First-principles data

| Compound | Symmetry | Case | Theory | Calculated E_gap [eV] |
|---|---|---|---|---|
| tetragonal AgGa5S4Se4 | P-42m | - | HSE06 hybrid DFT | 1.5 |
| rhombohedral ScRbO2 | R-3m | - | mTASK | 4.4 |
| monoclinic TiTa4Mo | C2/m | -1.5% uniaxial strain along [100] | HSE06 hybrid DFT | 0.0 |
| LiAlSe2O8 | C2/m | - | r2SCAN+D3(BJ) | 3.9 |
| orthorhombic Al2In2AsBi3 | Pmm2 | - | N12 | 0.0 |
| trigonal Zr3NbAl2C2 | P3m1 | - | HSEsol | 0.0 |
| SnNI | P4/nmm | - | HSE06+D3(BJ) | 0.0 |
| monoclinic Ca6Te2S3Se | C2 | on the lattice of Sr6Te2S3Se | PBE0-1/3 | 4.3 |